r2SCAN + transition-state theory with r2SCAN vibrations run on vacant Si site on the Ir/Si-terminated (010) facet of IrSi (structure type MnP), surface reconstruction not considered (remark: this method missed its lab check on pure metals' adatoms; the perfect crystal would probably distort at 0 K; a lower path may exist; this ideal face wouldn't be stable in equilibrium; the crystal distorts easily, so it may depend on the cell; may not be converged with the cell's size) finished: log10 surface mass diffusivity δD [cm³/s], stoichiometric crystal, [100] direction, 100 °C = -33.9, log10 surface mass diffusivity δD [cm³/s], stoichiometric crystal, [100] direction, 300 °C = -25.2, log10 surface mass diffusivity δD [cm³/s], stoichiometric crystal, [100] direction, 400 °C = -22.9
PBEsol + transition-state theory with r2SCAN vibrations run on Si vacancy on Ni/Si-terminated fluorite NiSi2(110), surface reconstruction not considered (remark: the same calculation in r2SCAN missed its lab check on pure metals' adatoms; which defect holds an off-stoichiometry is unsure; this ideal face wouldn't be stable in equilibrium) finished: log10 surface mass diffusivity δD [cm³/s], stoichiometric crystal, [-110] direction, 100 °C = -38.3, log10 surface mass diffusivity δD [cm³/s], stoichiometric crystal, [-110] direction, 300 °C = -28.0, log10 surface mass diffusivity δD [cm³/s], stoichiometric crystal, [-110] direction, 400 °C = -25.1